Calculated properties

MnMgTe2 (#115) by GGA-PBEsol (remark: not the ground state) -> maximum atom-resolved spin moment 4.248 Bohr magnetons
TiMnO2Br2 (#25), +2% axial strain in the [100] direction by DFT-LDA -> net magnetic moment μ 0.8 μ_B/atom
La3AlO6 (P3m1) by GGA-PBE -> formation energy from the elements -3.0 eV atom⁻¹
ZnCdMgO3 (#156), +1.5% axial strain in the [0001] direction by PBE+D3 -> volume 14 Å^3/atom